DFT results

| Compound | System | Functional | Remark | Result |
|---|---|---|---|---|
| amorphous indium-zinc oxide (5:1 In:Zn) | In atom (bonded to 5 O; to 6 O without the defect; 2.43 Å from the defect) at an O vacancy holding two H (charge 0; as two H on metals; the missing O was bonded to 2 In and 1 Zn; nearest metals Zn at 1.9 Å, In at 2.2 Å, In at 2.4 Å, Zn at 3.2 Å and In at 3.4 Å) | LAK on r²SCAN geometries | such values missed their lab check, which had only other elements; a learned potential made the glass; the structure isn't a minimum in HSE06 | nuclear quadrupole interaction constant C_Q(¹¹⁵In) -296 MHz |
| amorphous mixed oxide of indium, gallium and zinc in the atomic proportions 10:1:1 | In atom (bonded to 5 O at 2.09 to 2.21 Å), defect-free, quenched sample 7 | r²SCAN with semicore states | such values missed their lab check, which had only other elements; a learned potential made the glass; the sign means little, as η is near 1 | nuclear quadrupole interaction constant C_Q(¹¹⁵In) 92 MHz |
| amorphous indium-zinc oxide (2:1 In:Zn) | In atom (neighbours O at 2.05, 2.11, 2.12, 2.20 and 2.33 Å; nearest metal Zn at 3.03 Å; 2.74 Å from the defect) at interstitial H (charge +1; as a hydroxyl; nearest metals In at 2.6 Å, In at 2.6 Å, In at 2.7 Å, Zn at 2.8 Å and Zn at 2.9 Å) | HSE06 on r²SCAN geometries | such values missed their lab check, which had only other elements; a learned potential made the glass | nuclear quadrupole interaction constant C_Q(¹¹⁵In) 298 MHz; EFG asymmetry parameter η 0.72 |
| amorphous mixed oxide of indium, gallium and zinc in the atomic proportions 1:1:4 | In atom (with a share of the trapped electrons; neighbours O at 2.11, 2.12 and 2.12 Å; nearest metal In at 2.80 Å; 1.77 Å from the defect) at an O vacancy with one H 3.6 Å away (charge -1; as H on metal; the missing O was bonded to 2 In and 2 Zn; the metals nearest to the vacant site are In at 1.8 Å, In at 2.1 Å, Zn at 2.3 Å, Zn at 2.4 Å and In at 3.5 Å) | HSE06 on r²SCAN geometries | such values missed their lab check, which had only other elements; a learned potential made the glass; it may ionize in a larger cell; metals trap two of the electrons, and in HSE06 such forms are almost never as stable as charge +1; the sign means little, as η is near 1 | nuclear quadrupole interaction constant C_Q(¹¹⁵In) -203 MHz; EFG asymmetry parameter η 0.93 |